HSE06 on a learned potential's paths predicts that P migration by the interstitial mechanism in monoclinic GeP (C2/m) (path: the easiest) has an E$_{m}$ of 0.40 eV.

DFT (r2SCAN) predicts that interstitial Cr diffusion in β-silicon nitride (q=+1, unpaired electrons: 5) has an E$_{mig}$ along [0 0 1] of 0.13 eV.

hybrid DFT (HSE06) predicts that diffusion of the Al$_\text{Y}$-v$_\text{Y}$ complex in bixbyite yttrium oxide (q=-3) has a migration energy (E$_{m}$) for three-dimensional transport of 2.14 eV and a highest saddle-point energy for solute jumps of 1.67 eV.

DFT (r2SCAN) gives interstitial Li diffusion in ordered zinc-blende SiGe (q=+1) a migration energy barrier for 3D percolation of 0.58 eV.

hybrid DFT (HSE06) gives interstitial Br diffusion in β-gallium oxide (q=+1) (remark: this method missed its lab check) a migration energy E$_{m}$ parallel to [0 1 0] of 0.20 eV.

RPA+ on HSE06's orbitals gives Ag migration by the interstitial mechanism in In2O3 (bixbyite, charge +1) (remark: this method missed its lab check) a migration energy barrier for 3D percolation of 1.25 eV.

HSE06 on a learned potential's paths gives S vacancy migration in indium monosulfide (InS) (#58) (ion charge: -2, path: the easiest) an E$_{m}$ of 0.61 eV.

hybrid DFT (HSE06) predicts that interstitial Au diffusion in hexagonal lanthanum oxide (q=-1) (remark: In r2SCAN a form with the displaced host atom further from the guest, or the host further rearranged, lies up to 0.2 eV below the lowest compact form; this method missed its lab check) has a diffusion barrier in the (0 0 1) plane of 0.91 eV.